- gas-phase ligand exchange Ni(acac)2 + SiCl₄ → Ni(acac)Cl + SiCl₃OC(CH₃)(CHC(CH₃)(O)), acac: acetylacetonate: ωB97M-V//ωB97X-D3(BJ) (remark: not checked against measurements; a ground state's spin is unsure) enthalpy of the transition state at 298 K relative to the separated reactants for step 1 of 2 on the triplet pathway 0.0 kJ mol⁻¹
- rutile SnO₂ [No. 136], In_Sn–In_Sn, charge 0, spin 1, about Cs symmetry, nucleus: Sn with 6 O at 2.01 to 2.16 Å, 5.13 Å from the atom with the most spin: HSE (remark: the isotropic part lacks core polarization) principal ¹¹⁹Sn hyperfine coupling constant of smallest magnitude 56.6 MHz, principal ¹¹⁹Sn hyperfine coupling constant of intermediate magnitude 60.2 MHz, largest-magnitude principal value of the ¹¹⁹Sn hyperfine tensor 67.2 MHz
- monoclinic HfO₂, Hᵢ–Oᵢ, net spin 1 μB at charge -2 and 0 μB at charge -3, in a metastable form at charge -2: r²SCAN (remark: one charge is never the lowest (negative U); the pair isn't bound at some charges; this method missed its lab check) charge-state transition level (2-/3-) referenced to the VBM 2.11 eV, charge-state transition level (2-/3-) under the CBM 2.48 eV
- H/Ge(111) at a coverage of one H on every top-layer Ge atom, etch step (*Ge)GeHF2 + HF(g) + H2O(g) → *GeH + GeHF3(g) + H2O(g) (HF breaking the last Ge-Ge back bond, with H2O as the proton's relay), 1.25 nm² cell: r2SCAN+rVV10 newly formed Ge–H bond distance in the product state 1.54 Å
- tungsten film growth reaction W(CO)₆(g) + 18 HCHO(g) → W(s) + 6 C₂H₆(g) + 12 CO₂(g): r2SCAN+rVV10//rev-vdW-DF2 (remark: this method missed its lab check, putting depositions too far uphill) electronic energy of reaction -27.61 eV, reaction free energy ΔG(T = 200 °C, pi = 1 bar for each gas) -23.88 eV, reaction free energy ΔG(T = 300 °C, pi = 1 bar for each gas) -23.37 eV, reaction free energy ΔG(T = 400 °C, pi = 1 bar for each gas) -22.85 eV
- surface reaction SiH₂I₂_ad → SiH₂I_ad + I_ad on Si-terminated CoSi₂(111) in the presence of 5.4 coadsorbed Co per nm², 1.12 nm² cell: RPBE//rev-vdW-DF2 (remark: an adsorbed state may be short-lived; it may split as it lands; the saddle has no imaginary mode on a rigid slab; the barrier may be too low, as DFT didn't follow the whole path; an earlier saddle may be higher) activation energy (Ea) relative to the adsorbed reactant state 0.16 eV
- Ir(111)-(2×2) with 0.25 ML of O in fcc sites, surface O atom (bonded to Ir, and to W of the adsorbate; 0.8 Å above the adsorbate-free surface's top heavy atom) beside reacted WOCl4 (split into Cl3OW (on Ir and O) and Cl (on Ir)), coverage 0.98 per nm²: r2SCAN ΔSCF on r2SCAN+rVV10 geometries (remark: its lab check passed, but had no case like this; other products may be lower) O 1s core-level binding energy relative to EF (calibrated against one experimental peak) 530.29 eV
- cubic CaF₂ [No. 225], V_Ca, net spin 0 μB at charge 0 and 1 μB at charge -1: r²SCAN (remark: one vibration describes it poorly; from an extrapolated curve; such values missed their lab check) Huang-Rhys parameter for charge state 0, from the relaxed geometry of charge state -1 36